Calculated properties

Calculations on substitutional Ti on the Hf site (Ti_{Hf}) (site 2 of 2) in Ba1 Hf3 N4 [P6_3/mmc, #194] (1 in 18) with r²SCAN+SOC yield a density of states within about 0.4 eV of the Fermi level of 0.271 states/eV per atom.